DFT results

Within r2SCAN, Zr3B4 (Immm) is found to have a nearest-neighbour B–B distance of 1.86 Å and a dNN(Zr–B) of 2.52 Å.

Within r2SCAN, NiAuS2 (P6_3/mmc) is found to have a ρλ along the worst axis of 236 ×10⁻¹⁶ Ω m².

K6InTe4Cl (P6_3mc) was studied in r²SCAN with spin–orbit coupling, where its energy separation of the spin-split valence bands equals 10 meV, its valence-band spin-splitting strength αv equals 0.20 eV Å and its conduction-electron spin splitting equals 0.00 meV.

Within r2SCAN, La2Pt2Au (P4/mbm) is found to have a mean La Bader volume of 20.6 Å^3, a mean Pt Bader volume of 25.2 Å^3 and a mean Au Bader volume of 28.1 Å^3.

MgNi4Si6 (I-42m) was studied in r2SCAN, where its shear modulus μ equals 22.0 GPa, its Young's modulus equals 62.7 GPa, its lateral contraction ratio ν equals 0.43, its volumetric mass density equals 4.75 g/cc, its bulk modulus equals 143 GPa and its universal anisotropy factor AU equals 26.

Zr4Nb3 (P2_1/m) was studied in r2SCAN, where its imaginary part of the dielectric constant due to interband transitions at 3 eV equals 16 and its imaginary part of the dielectric constant due to interband transitions at 5 eV equals 12.

Within r²SCAN+rVV10, Cr2PaSe6 (C2/m) is found to have a dNN(Cr–Se) of 2.45 Å and a dNN(Pa–Se) of 2.75 Å.

RbNa2CrO4 (I-42m) was studied in r²SCAN+U, where its effective mass of holes in the a–b plane equals 5.4 m₀.

Within r2SCAN, WRu3 (I4/mmm) is found to have a principal EFG component Vzz at the W site of -4.69 ×10²¹ V/m² and a W quadrupolar asymmetry parameter ηQ of 0.00.

Within r2SCAN, Zr2V3Co (R-3m) is found to have a spectral width of the indefinite-permittivity range of 0.00 eV and a mean interband ε″ (800–2500 nm) of 61.

Na3Ba2UO6 (C2/m) was studied in HSE06, where its maximum absolute site-projected moment within U spheres equals 0.88 μ_B.

AgRuSbO6 (C2/c) was studied in r2SCAN, where its transport spin polarization equals 54 %.

Y2CO (C2/c) was studied in r2SCAN, where its density of states at the Fermi energy equals 0.044 per eV per atom.

Within r2SCAN, Co5Ir (C2/m) is found to have a ΔHf of 0.02 eV/atom.

Within r2SCAN, ScHfRh2 (P4/mmm) is found to have a stiffness coefficient c11 of 169 GPa, a stiffness coefficient c12 of 158 GPa, a stiffness coefficient c13 of 159 GPa, a stiffness coefficient c33 of 161 GPa, a stiffness coefficient c44 of 59.3 GPa and a stiffness coefficient c66 of 58.2 GPa.

HfRh4Si2 (Pnma) was studied in r2SCAN, where its average volume per atom equals 14.1 Å³ per atom.